First-principles data

the gas-phase dissociative ionization e⁻ + SnMe(NH2) → SnMe + NH2⁺ + 2 e⁻ / CCSD(T)//ωB97X-D3(BJ) (remark: not checked against measurements) / thermochemical threshold energy at 0 K: 14.38 eV
the gas-phase oxidative addition Mo(CH2CHCH2)Cp(CO) + HCl → MoH(CH2CHCH2)CpCl(CO) / transition-state theory with Eckart tunneling on PW6B95-D3(BJ)//ωB97X-D3(BJ) (remark: the same calculation in ωB97M-V missed its lab check on rates; part of the path wasn't followed, so the barrier may be higher; overstated, as the saddle lies below the reactants; may be far slower at low pressure) / log10 of the rate constant in cm³ molecule⁻¹ s⁻¹ (100 °C, high-pressure limit): -9.4 / log10 of the rate constant in cm³ molecule⁻¹ s⁻¹ (200 °C, high-pressure limit): -9.4 / log10 of the rate constant in cm³ molecule⁻¹ s⁻¹ (300 °C, high-pressure limit): -9.5 / log10 of the rate constant in cm³ molecule⁻¹ s⁻¹ (400 °C, high-pressure limit): -9.8